{"formula": "tetragonal Ti5NiPd4", "sg": "#123", "xc": "r2SCAN", "σ_abs/V for a small spherical nanoparticle in water at λ = 400–700 nm [μm²/μm³]": 17, "σ_abs/V for a small spherical nanoparticle in water at λ = 700–1350 nm [μm²/μm³]": 5.5}
{"formula": "orthorhombic Ca2LaGa3", "sg": "#65", "xc": "r2SCAN", "reflectance at 450 nm [%]": 59, "reflectance at 550 nm [%]": 63, "reflectance at 633 nm [%]": 62, "reflectance at 650 nm [%]": 61}
{"formula": "hexagonal Co2Ta9S6", "sg": "#189", "xc": "r2SCAN", "remark": "metallic, and in good metals electrons carry most of the heat", "bulk modulus divided by modulus of rigidity": 2.30, "longitudinal sound velocity v_L [km s⁻¹]": 4.53, "transverse sound velocity [km s⁻¹]": 2.38, "average sound velocity [km s⁻¹]": 2.66, "Debye temperature [K]": 303, "κ_min [W/(m K)]": 0.76}
{"formula": "triclinic Bi3TaO7", "sg": "#2", "xc": "r2SCAN", "effective mass of holes at an angle of 23° to [110] [m₀]": 0.68, "effective mass of holes at an angle of 17° to [011] [m₀]": 1.6, "effective mass of holes at an angle of 19° to [1−11] [m₀]": 2.4}
{"formula": "tetragonal RhPd2Pt9", "sg": "#123", "xc": "r2SCAN", "mean net atomic charge of Rh from Bader analysis [e]": 0.33, "mean net atomic charge of Pd from Bader analysis [e]": 0.18, "mean net atomic charge of Pt from Bader analysis [e]": -0.08}
{"formula": "orthorhombic La4BiNTe", "sg": "#63", "xc": "r2SCAN+rVV10", "partial DOS of Te 5p states at E_F per eV and Te atom": 0.056}
{"formula": "monoclinic RbFePuSe3", "sg": "#11", "xc": "r2SCAN+rVV10", "V/N [Å³ per atom]": 29.9}
{"formula": "monoclinic La3Mg", "sg": "#12", "xc": "r2SCAN", "product of resistivity and electron mean free path along the least favourable axis [×10⁻¹⁶ Ω m²]": 26.1}